Nb2C in P-3m1, -0.5% biaxial strain in the (0001) plane; WC; DOS near E$_F$ (about ±0.2 eV) 0.465 states/eV per atom
SnSi$_7$C$_8$ in P3m1, (0001)-plane biaxial strain: +2.4%; GFN1-xTB (tight binding); conduction-band effective mass 0.68 m0
Ti3Ir3GeSi2 in P-62m; MACE-MPA-0 (machine-learned potential); heat of formation -0.85 eV per atom
LaYAl$_2$O$_6$ in I-42m, P = 1.5 GPa; HSE06@PBE; theoretical direct gap E$_g$,dir 5.465 eV
Pt$_2$NBr in P-4m2; DFT-PBEsol (remark: without LO-TO splitting); highest Γ-point phonon frequency 700 cm⁻¹
InGa$_3$S$_4$ in P3m1; r2SCAN+D3(BJ); heat of formation -0.78 eV per atom
SrZn$_2$N$_2$ in P2/m, uniaxially strained by +1.6% along [100]; DFT (r2SCAN); a-axis lattice constant 4.139 Å; unit-cell parameter b 3.386 Å; unit cell dimension c 5.582 Å; volumetric mass density 5.470 g/cm3; average nearest-neighbor distance ⟨d$_{NN}$⟩ 2.096 Å; shortest Sr nearest-neighbour distance 2.674 Å
MgCdS$_2$ in P3m1, uniaxially strained by -2% along [11-20]; DFT-PBEsol; static relative permittivity 7.9
Ba$_2$ZrPbO$_6$ in P4/mmm; SevenNet-l3i5 (machine-learned potential); bulk modulus 126 GPa
Pb$_2$TiSnO$_6$ in P4mm; MACE-MPA-0 (machine-learned potential); volume 13.8 Å^3/atom
HfSnS2Se2, sheet; hybrid DFT (HSE06); VBM depth below vacuum 6.24 eV
rock-salt zinc telluride in Fm-3m; DFT (LDA); bulk modulus 69 GPa [experimental value: ZnTe (cubic ZnS type, F-43m): bulk modulus 51 GPa (mean cation polyhedral modulus, equals crystal's by symmetry)]